Simulation summary

We ran r2SCAN ΔSCF on r2SCAN+rVV10 geometries on a Ti atom (bonded to 4 O, and to 2 Si of the surface) of intact adsorbed Ti(OiPr)4 on bare C54-TiSi2(001) (coverage 0.64 per nm²) (remark: not checked against measurements; the thin slab distorts; the surface is metastable, as it has a lower form; less sure for a transition metal in a compound) and found that its core-level Ti 2p3/2 binding-energy shift (relative to Ti bonded to 4 O in gaseous Ti(OiPr)4, after adding the adsorbate-free surface's work function) is -3.25 eV, its initial-state part of the Ti 2p3/2 shift (relative to Ti bonded to 4 O in gaseous Ti(OiPr)4, after adding the adsorbate-free surface's work function) is 0.31 eV and its final-state (screening) part of the Ti 2p3/2 shift (relative to Ti bonded to 4 O in gaseous Ti(OiPr)4, after adding the adsorbate-free surface's work function) is -3.56 eV. We ran LC-ωPBE-D3(BJ)/SMD//B3LYP-D4 on the aqueous cleavage of the Si-N bond of Si(NH2)F2-N(SiH3)2 (a cluster model of silicon nitride) by two HF (3 further explicit waters, etchant at 1 mol/L, its parts already together, associative path) (remark: this method missed its lab check) and found that its G(TS4) − G(separated reactants) for Si-N cleavage at 25 °C is -63.1 kJ/mol and its G_rel of the product complex (25 °C, reference: infinitely separated reactants) is -107.4 kJ/mol. When a periodically ordered alloy containing 1 Mn_In per 8 In lattice sites in InP in F-43m (charge-neutral In7MnP8 cell with F-43m symmetry, under [111] uniaxial tensile stress, remaining stresses zero) is calculated with r²SCAN, the total magnetic moment of the 16-atom cell at a tensile strain of 12.5% is 4.11 μ_B, the total magnetic moment of the 16-atom cell at a tensile strain of 15% is 4.14 μ_B, the total magnetic moment of the 16-atom cell at a tensile strain of 17.5% is 4.16 μ_B, the total magnetic moment of the 16-atom cell at a tensile strain of 20% is 4.17 μ_B and the total magnetic moment of the 16-atom cell at a tensile strain of 22.5% is 4.26 μ_B. We ran binary-encounter-Bethe (BEB) theory on Hartree-Fock orbitals with an ωB97M-V threshold on gaseous NiI (name: nickel monoiodide) (remark: not checked against measurements; its ionization threshold is unsure) and found that its total ionization cross section at an incident electron energy of 200 eV is 6.83 Å², its total ionization cross section at an incident electron energy of 500 eV is 4.21 Å² and its total ionization cross section at an incident electron energy of 1000 eV is 2.64 Å².